Calculated properties

r2SCAN on HSE06 geometries run on 4H-SiC in P63mc, interstitial N next to interstitial O, 4H polytype, charge 0, spin 1/2, about Cs symmetry, nucleus: C with 4 Si at 1.84 to 1.93 Å, 3.14 Å from the atom with the most spin, mean of 2 alike (remark: this charge is never the stable one) finished: integrated spin magnetization in the atom's Voronoi volume = 0.043 electrons
PBEsol on HSE06 geometries run on monoclinic HfO2 in P21/c, interstitial F next to interstitial H, charge +1, spin 1/2, about C1 symmetry, nucleus: Hf with 7 O at 2.07 to 2.20 Å, 2.17 Å from the atom with the most spin finished: integrated spin magnetization in the atom's Voronoi volume = -0.012 electrons
DD-PBE0 on HSE06 geometries run on Si, pair made of a substitutional Zn atom and a Cu interstitial defect, charge +1, spin 1, about C3v symmetry, nucleus: Si with 4 Si at 2.35 to 2.37 Å, 2.35 Å from the atom with the most spin, mean of 6 alike (remark: the ground state is unsure; probably depends on the cell's size) finished: integrated spin magnetization in the atom's Voronoi volume = 0.030 electrons
DD-PBE0 on HSE06 geometries run on zircon-type HfSiO4, N-on-O substitution, charge +2, spin 1/2, about C1 symmetry, nucleus: Si with 3 O at 1.59 to 1.60 Å and 1 N at 1.84 Å, 1.84 Å from the atom with the most spin (remark: a lower, rearranged state exists) finished: integrated spin magnetization in the atom's Voronoi volume = 0.000 electrons
DD-PBE0 on HSE06 geometries run on β-Si3N4, Cr-on-Si substitution, charge 0, spin 1, about Cs symmetry, nucleus: Si with 4 N at 1.71 to 1.74 Å, 2.94 Å from the atom with the most spin, mean of 4 alike finished: integrated spin magnetization in the atom's Voronoi volume = 0.007 electrons
HSE06 run on alpha-quartz SiO2, pair made of a Sn-on-Si substitution and the O self-interstitial, charge +1, spin 1/2, about C1 symmetry, nucleus: Sn with 5 O at 1.88 to 2.24 Å, part of the defect, 2.2 Å from the atom with the most spin finished: integrated spin magnetization in the atom's Voronoi volume = -0.002 electrons, Ns↑ − Ns↓ in the atom's PAW sphere = -0.001 electrons, atomic p spin population ρp (PAW sphere) = -0.003 electrons, d-projected spin magnetization within the atom's PAW sphere = -0.001 electrons, f component of the site's PAW-sphere spin magnetisation = 0.001 electrons
r2SCAN on HSE06 geometries run on tetragonal rutile SnO2, pair made of a N-on-O substitution and a H interstitial defect, charge +1, spin 1/2, about Cs symmetry, nucleus: Sn with 5 O at 2.03 to 2.07 Å and 1 N at 2.13 Å, 2.13 Å from the atom with the most spin (remark: a lower, rearranged state exists) finished: integrated spin magnetization in the atom's Voronoi volume = -0.006 electrons
DD-PBE0 on HSE06 geometries run on AlN, P-on-N substitution, charge +3, spin 1/2, about C1 symmetry, nucleus: P with 1 N at 1.78 Å and 4 Al at 2.22 to 2.51 Å, part of the defect and with the most spin (remark: a lower, rearranged state exists) finished: integrated spin magnetization in the atom's Voronoi volume = 0.525 electrons
PBEsol on HSE06 geometries run on zinc-blende SiGe, Cu interstitial defect, an ordered alloy, charge 0, spin 1/2, about Td symmetry, nucleus: Ge with 4 Si at 2.40 to 2.41 Å, 4.86 Å from the atom with the most spin, mean of 4 alike (remark: probably depends on the cell's size) finished: integrated spin magnetization in the atom's Voronoi volume = 0.021 electrons
DD-PBE0 on HSE06 geometries run on alpha-Al2O3 in R-3c, pair made of a C-on-O substitution and a N-on-O substitution, charge +1, spin 1, about C1 symmetry, nucleus: Al with 5 O at 1.84 to 2.00 Å and 1 C at 2.14 Å, 2.14 Å from the atom with the most spin (remark: the ground state is unsure) finished: integrated spin magnetization in the atom's Voronoi volume = 0.078 electrons
HSE06 run on sinoite (Si2N2O), pair made of a F-on-O substitution and a H interstitial defect, charge -1, spin 1/2, about Cs symmetry, nucleus: Si with 1 H at 1.76 Å, 3 N at 1.79 to 1.81 Å, 1 F at 1.90 Å and 1 Si at 2.47 Å, with the most spin, mean of 2 alike (remark: this charge is never the stable one) finished: integrated spin magnetization in the atom's Voronoi volume = 0.243 electrons, Ns↑ − Ns↓ in the atom's PAW sphere = 0.030 electrons, atomic p spin population ρp (PAW sphere) = 0.057 electrons, d-projected spin magnetization within the atom's PAW sphere = 0.028 electrons
HSE06 run on GaP, O-on-P substitution, charge 0, spin 1/2, about C3v symmetry, nucleus: P with 4 Ga at 2.35 to 2.39 Å, 4.42 Å from the atom with the most spin, mean of 6 alike finished: integrated spin magnetization in the atom's Voronoi volume = 0.008 electrons, atomic p spin population ρp (PAW sphere) = 0.003 electrons, d-projected spin magnetization within the atom's PAW sphere = 0.001 electrons
HSE06 run on HfZrO4 in Pc, Ti-on-Hf substitution, polar orthorhombic phase, Hf and Zr in alternate (001) planes, charge -1, spin 1/2, about C1 symmetry, nucleus: Ti with 7 O at 2.03 to 2.42 Å, part of the defect and with the most spin finished: integrated spin magnetization in the atom's Voronoi volume = 0.909 electrons, Ns↑ − Ns↓ in the atom's PAW sphere = 0.005 electrons, atomic p spin population ρp (PAW sphere) = 0.006 electrons, d-projected spin magnetization within the atom's PAW sphere = 0.876 electrons